With r²SCAN+rVV10, we obtain for the band of the Si-H stretch of SiH bonded to three Mo (one mode per cell) at the reacting site after the step SiH3(NiPr2) → SiH3* + NiPr2* on bare Mo(110) (1.1 nm² cell) (remark: the product may have lower forms) an average interatomic distance in the bonds that stretch of 1.489 angstrom and a Cartesian IFC between the bonded atoms in the bond direction of 16.2 eV/Å².

With PBEsol, we obtain for the band of the antisymmetric C-H stretch of CH3 bonded to N (the higher in wavenumber of 2 such; 2 modes per cell) at the reacting site before the step O-Hf(C5H5)(NMe2)(OH)* + H2O → O-Hf(C5H5)(OH)2* + HNMe2 (earlier: HfCp(NMe2)3 binds at O-H and loses NMe2 as HNMe2, then H2O replaces the grafted group's NMe2 with OH, releasing HNMe2) on (101) surface of α-cristobalite SiO₂ with 4.9 Q³ silanols/nm² (1.6 nm² cell) an average interatomic distance in the bonds that stretch of 1.104 angstrom.

Calculations on the band of the antisymmetric N-H stretch of hydrogen-bonded NH2 bonded to Ru and Si (one mode per cell) at the reacting site after the step Ru(chd)(CO)3 → Ru(chd)(CO)2* + CO (chd = 1,3-cyclohexadiene) on β-Si3N4(0001) with 6.0 NH2 and 6.0 NH per nm² (1.5 nm² cell) with r²SCAN+rVV10 (remark: the product may have lower forms) yield an average interatomic distance in the bonds that stretch of 1.019 angstrom, a Cartesian IFC between the bonded atoms in the bond direction of 39.2 eV/Å² and a H···N hydrogen bond distance of 2.57 angstrom.

With r²SCAN+rVV10, we obtain for the band of the antisymmetric Hf-O stretch of O bonded to three Hf (mixed with the skeletal bend at Hf bonded to seven O; antisymmetric Hf-O stretch of O bonded to two Hf; one mode per cell) at the reacting site before the step (O)2HfCl2* + H2O → (O)2HfCl(OH)* + HCl (earlier: HfCl4 binds at O-H and loses Cl as HCl, then the grafted group loses Cl as HCl to another O-H) on hydroxylated monoclinic HfO2(-111), with 2.3 terminal OH and 2.3 bridging OH per nm² (1.3 nm² cell) an average interatomic distance in the bonds that stretch of 2.046 angstrom and a Cartesian IFC between the bonded atoms in the bond direction of 8.8 eV/Å².

With r²SCAN+rVV10, we obtain for the band of the Si-H stretch of SiH bonded to three Si (the lower in wavenumber of 2 such; one mode per cell) at the reacting site after the step Si-H* + Mo(NtBu)2(NMe2)2 → Si-Mo(NtBu)2(NMe2)* + HNMe2 on Si(100)-(2×1):H with one H bonded to each Si of every dimer (1.2 nm² cell) (remark: the product may have lower forms) an average interatomic distance in the bonds that stretch of 1.496 angstrom and a Cartesian IFC between the bonded atoms in the bond direction of 15.7 eV/Å².

Calculations on the band of the S-H stretch of weakly hydrogen-bonded SH bonded to Ge (3 modes per cell) on (2×1)-reconstructed Ge(100) surface with each dimer capped by one SH and one H and all SH on the same side of the row (1.3 nm² cell) with PBEsol yield an average interatomic distance in the bonds that stretch of 1.366 angstrom.

Calculations on the band of the O-H stretch of hydrogen-bonded OH bonded to two Al (2 modes per cell) at the reacting site before the step O-H* + HfBr4 → O-HfBr3* + HBr on hydroxylated α-Al2O3(0001), with 15.3 bridging OH per nm² (1.4 nm² cell) with r²SCAN+rVV10 yield an average interatomic distance in the bonds that stretch of 0.973 angstrom, a Cartesian IFC between the bonded atoms in the bond direction of 43.7 eV/Å² and a H···O hydrogen bond distance of 2.08 angstrom.

Calculations on the band of the Ga-O stretch of OH bonded to Ga (mixed with the bend of OH bonded to two Zn; the lower in wavenumber of 2 such; 2 modes per cell) at the reacting site before the step O-H* + HfCl4 → O-HfCl3* + HCl on amorphous InGaZnO4 with 6.9 OH per nm² (1.2 nm² cell) with rev-vdW-DF2 (remark: one small patch, and a learned potential made the glass) yield an average interatomic distance in the bonds that stretch of 1.840 angstrom.

With PBEsol, we obtain for the band of the symmetric C-H stretch of CH3 bonded to Al (one mode per cell) at the reacting site after the step SiMe3* → SiMe2* + Me* (earlier: SiMe3(NMe2) dissociates at its bond to NMe2) on bare Al(111) (1.1 nm² cell) (remark: the product may have lower forms) an average interatomic distance in the bonds that stretch of 1.106 angstrom.